Calculated properties

PBEsol ΔSCF on r2SCAN geometries predicts that the H-Mg pair ($\mathrm{H_{i}}$–$\mathrm{Mg_{B}}$) in BN [F-43m] (charge -2, atom: Mg with 1 H at 1.58 Å, 4 N at 1.81 to 1.85 Å and 1 B at 2.26 Å, part of the defect) (remark: such values missed their lab check, which had only other elements; the frozen core may make Mg's shifts 10 to 20% too large) has a core-level Mg 2p binding-energy shift (relative to Mg on B's site at charge -1) of -0.78 eV.
HSE06 ΔSCF on r2SCAN geometries gives Mg on Si's site next to Si on N's site in β-Si3N4 [P63/m] (charge +3, on the N site with 3 Si at 1.73 to 1.74 Å, atom: Mg with 6 N at 2.24 to 2.82 Å and 2 Si at 2.89 Å, part of the defect) (remark: such values missed their lab check, which had only other elements; the frozen core may make Mg's shifts 10 to 20% too large) a core-level Mg 2p binding-energy shift (relative to Mg on Si's site at charge -2) of 7.46 eV.
PBEsol ΔSCF on r2SCAN geometries predicts that Be on Si's site next to Mg on Si's site in 4H-SiC [P63mc] (4H polytype, charge -2, on the Si site with 4 C at 1.88 to 1.89 Å, atom: Mg with 4 C at 2.07 to 2.18 Å, part of the defect) (remark: such values missed their lab check, which had only other elements; the ground state's spin is unsure; the frozen core may make Mg's shifts 10 to 20% too large; less sure, as charge may have moved towards the hole) has a core-level Mg 2p binding-energy shift (relative to Mg on Si's site at charge -2) of 0.56 eV.
r2SCAN ΔSCF predicts that the Y-Mg pair ($\mathrm{Y_{Zr}}$–$\mathrm{Mg_{Zr}}$) in monoclinic ZrO$_2$ (charge -1, atom: Mg with 7 O at 2.04 to 2.30 Å, part of the defect) (remark: such values missed their lab check, which had only other elements; the frozen core may make Mg's shifts 10 to 20% too large) has a core-level Mg 2p binding-energy shift (relative to Mg on Zr's site at charge -2) of 0.37 eV, an initial-state part of the Mg 2p shift (relative to Mg on Zr's site at charge -2) of 0.37 eV and a final-state (screening) part of the Mg 2p shift (relative to Mg on Zr's site at charge -2) of 0.00 eV.
r2SCAN ΔSCF predicts that Mg on Hf's site next to Ti on Hf's site in HfZrO4 [Pc] (polar orthorhombic phase, Hf and Zr in alternate (001) planes, charge -2, atom: Mg with 7 O at 2.05 to 2.52 Å, part of the defect) (remark: such values missed their lab check, which had only other elements; the frozen core may make Mg's shifts 10 to 20% too large) has a core-level Mg 2p binding-energy shift (relative to Mg on Hf's site at charge -2) of 0.10 eV, an initial-state part of the Mg 2p shift (relative to Mg on Hf's site at charge -2) of 0.11 eV and a final-state (screening) part of the Mg 2p shift (relative to Mg on Hf's site at charge -2) of -0.01 eV.
PBEsol ΔSCF on r2SCAN geometries gives the Mg-Mg pair ($\mathrm{Mg_{Hf}}$–$\mathrm{Mg_{Hf}}$) in monoclinic HfO$_2$ [P2$_1$/c] (charge -2, atom: Mg with 7 O at 2.02 to 2.33 Å, part of the defect) (remark: such values missed their lab check, which had only other elements; the frozen core may make Mg's shifts 10 to 20% too large) a core-level Mg 2p binding-energy shift (relative to Mg on Hf's site at charge -2) of 0.24 eV.